Calculated properties

Crystal & System & Theory & Remark & Favoured charge state with the Fermi energy at the 4H-SiC VBM [e] & Stable charge q for a Fermi energy at the 4H-SiC conduction-band edge [e] \\
\hline
interstitial O atom close to the interface between SiO$_{2}$ and 4H-SiC(11-20) & 7.4 Å into 4H-SiC from interface 2, configuration with 1 C + 2 Si neighbours in the +2 state and 4 Si neighbours in the -2 state & HISS & one site in one model; shallow levels aren't counted; its depth differs with its charge & 1 & -2 \\